titanium nickel aluminum phosphide Ti2Ni2AlP (R3m)
functional: DFT-LDA
volume per atom: 13.7 Å³ per atom

W2Sn2SSe7 (Pm)
functional: DFT-LDA
volume per atom: 24.3 Å³ per atom